Computed values

- ZnInGaO4 in Cmcm, no. 63, pair of Ga_Zn and Zn_Ga antisite defects, charge: 0: r2SCAN meta-GGA formation energy of a pair of neighbouring anti-site defects 0.51 eV
- Sr2Au3Ga5 in Ibam, no. 72, pair of Au_Ga and Ga_Au antisite defects, charge: 0: r2SCAN meta-GGA formation energy of a pair of neighbouring anti-site defects 0.25 eV
- BiInO2 in P63/mmc, no. 194, pair of Bi_In and In_Bi antisite defects, charge: 0: r2SCAN meta-GGA formation energy of a pair of neighbouring anti-site defects 1.56 eV
- hexagonal FeGe in P6/mmm, Fe and Ge on each other's sites, charge: 0: r2SCAN meta-GGA formation energy of a pair of neighbouring anti-site defects 2.88 eV
- C49 HfSi2, pair of Hf_Si and Si_Hf antisite defects, charge: 0: r2SCAN meta-GGA formation energy of a pair of neighbouring anti-site defects 3.55 eV
- CaTa4O11 in P6322, no. 182, pair of Ca_Ta and Ta_Ca antisite defects, charge: 0: r2SCAN meta-GGA formation energy of a pair of neighbouring anti-site defects 3.82 eV
- alpha-As2Te3, pair of As_Te and Te_As antisite defects, charge: 0: r2SCAN+rVV10 formation energy of a pair of neighbouring anti-site defects 0.59 eV
- Ba4GaSbO8 in Cmmm, no. 65, pair of Ga_Sb and Sb_Ga antisite defects, charge: 0: r2SCAN meta-GGA formation energy of a pair of neighbouring anti-site defects 0.52 eV